Calculated properties

Crystal  Symmetry  Case  Theory  Remark  Result
Ba4SrO5  I4/m  V on Sr's site  r2SCAN with HSE06 band edges  further charges may be stable  transition level ε(1+/2+) measured down from the CBM 0.05 eV
Hf3O3N2  Cmcm  V_{O} center, site (0, 0.04, 0.12), multiplicity 8, Wyckoff letter f  r2SCAN with HSE06 band edges  further charges may be stable  transition level ε(1+/2+) measured from the VBM 2.11 eV; transition level ε(1+/2+) measured down from the CBM 2.47 eV; transition level ε(0/1+) measured from the VBM 2.73 eV; transition level ε(0/1+) measured down from the CBM 1.85 eV; transition level ε(1-/0) measured down from the CBM 0.43 eV
Ga3AuLa  I-4m2  -  r2SCAN  -  modulus of the gold nuclear quadrupole coupling e²Qq/h 240 MHz; highest-frequency Au NQR line 120 MHz
Zn5AuLa6  Immm  197Au Mössbauer parameters  r2SCAN  -  ΔEQ(Au) 0.51 mm/s; EFG tensor eigenvalue Vzz for Au 4.46 ×10²¹ V/m²; η of the EFG at Au 0.70
I-4 BAsO4(100) on I-42d CdSiAs2(110)  -  -  r2SCAN+rVV10 with HSE06 band edges  -  Ev(film) - Ev(substrate) -4.02 eV; Ec(film) - Ec(substrate) 1.27 eV
Mg3VIr4  P4/mmm  -  r2SCAN  -  EFG tensor eigenvalue Vzz for Ir -3.48 ×10²¹ V/m²; η of the EFG at Ir 0.86
MoPd4Cu  Pmmm  -  r2SCAN  -  universal anisotropy factor AU 8.2
PtRh2La2Si3  Amm2  -  r2SCAN  -  EFG tensor eigenvalue Vzz for Pt 52.0 ×10²¹ V/m²; η of the EFG at Pt 0.04
GdVP2O8  C2  -  r2SCAN+U  -  rms displacement of P along the a axis at 298 K 0.068 Å; root mean square displacement (RMSD) of P along the crystallographic b axis at 298 K 0.061 Å; root-mean-square displacement of phosphorus along the c axis at 298 K 0.067 Å; rms displacement of O along the a axis at 298 K 0.090 Å; root mean square displacement (RMSD) of O along the crystallographic b axis at 298 K 0.086 Å; root-mean-square displacement of oxygen along the c axis at 298 K 0.083 Å
PdLaP  P63/mmc  -  r2SCAN + spin-orbit coupling  The undoped crystal's own electrons and holes change the coefficient by 10 μV/K or more up to 10²⁰ per cm³ at 300 K, up to 10²¹ at 600 K and up to 10²¹ at 900 K, and the second set's often at heavier doping and lower temperature too. Those values, of which some even have their sign reversed, hang on the overlap, and on giving electrons and holes the same relaxation time. r2SCAN can close a real gap. HSE06 gives these bands no gap  Seebeck coefficient Sa of the undoped material at 900 K 3 μV K⁻¹
Al5AgTe8  P-42m  -  r2SCAN + spin-orbit coupling  The undoped crystal's own electrons and holes change the coefficient by 10 μV/K or more up to 10¹⁸ per cm³ at 900 K, and the second set's often at heavier doping and lower temperature too. Those values hang on the gap, and on giving electrons and holes the same relaxation time. r2SCAN usually makes a gap too narrow. HSE06 gives these bands a gap of 1.63 eV  S (undoped, τ ∝ 1/DOS, 600 K) -693 μV K⁻¹
K4Os2OCl10  I4/mmm  -  r2SCAN+rVV10 shifted to the HSE06 gap  -  calculated optical absorption onset relative to Eg 0.28 eV; absorption coefficient at 589 nm from direct transitions 20 per μm; theoretical maximum power conversion efficiency of a 0.5 μm thick solar cell from direct absorption 15.2 %
ZnCrV2  P4/mmm  -  r2SCAN  The state that began with all its spins parallel has lost its moments, and lies 8.9 meV per spin above this order in r2SCAN, which is far less than parallel spins do in the model. So its spins don't follow the model, and none of these values can be relied on  Néel point 214 K; MFA critical temperature Tc 250 K; Curie–Weiss temperature 17 K; spin wave (SW) bandwidth WSW 224 meV; spin-wave velocity vsw (maximum) 59 km/s
Sr2CuH2Se4O12  P-1  300 K  r2SCAN  -  κph ∥ c 1.9 W/m-K
BiIrZr  F-43m  -  GW (G₀W₀@r2SCAN)  -  calculated Eg 0.7 eV
diamond cubic Si  -  Si_{i} center  HSE06  -  transition level ε(1-/0) measured from the VBM 1.07 eV; transition level ε(1-/0) measured down from the CBM 0.08 eV
GaY3N  Cmcm  -  r2SCAN  -  η of the EFG at Ga 0.23; η of the EFG at N 0.69
BiP3O9  P21/c  at 600 K  r2SCAN  -  100 × τ_4ph⁻¹/τ_total⁻¹ for heat-carrying modes 12; tunnelling contribution as a percentage of thermal conductivity 39
IrZnF6  R-3  -  r2SCAN shifted to the HSE06 gap  -  absorption threshold for vertical transitions at α = 10 μm⁻¹ 4.99 eV
IrRhNi6  P-6m2  -  r2SCAN + spin-orbit coupling  -  m_orb(Rh) for M ∥ c 0.074 μB; m_orb(Ir) for M ∥ c 0.174 μB; orbital magnetic moment of rhodium with spins along the a axis 0.074 μB; orbital magnetic moment of iridium with spins along the a axis 0.173 μB
LiLaPu2N4  Cmcm  -  r2SCAN  -  average net Bader charge per Li atom 0.84 e; average net Bader charge per La atom 1.87 e; average net Bader charge per Pu atom 1.97 e; average net Bader charge per N atom -1.66 e
Al3InN4  Cm  Mn_{In} center, assuming phase equilibrium with the bulk decomposition products  r2SCAN with HSE06 band edges  -  formation energy for EF in the middle of the band gap 0.47 eV
UCrNa2S4  P2/m  -  HSE06  -  calculated Eg 1.5 eV
Ge36Sb28Se36 glass  -  -  r2SCAN with HSE06's shift  a learned potential made the glass; this method failed a lab check: Tauc gap, between like materials  calculated Tauc bandgap Eg 0.537 eV